Computed values

At the r2SCAN+rVV10 level, polar orthorhombic (Pca21) Hf0.5Zr0.5O2 with Ti on 12.5% of the cation sites ((111) film at +2% biaxial strain, one quasi-random Hf14Zr14Ti4O64 cell) shows a mean Born effective charge of Ti of 5.41 e, a mean Born effective charge of Hf of 5.32 e, a mean Born effective charge of Zr of 5.36 e and a mean Born effective charge of O of -2.67 e.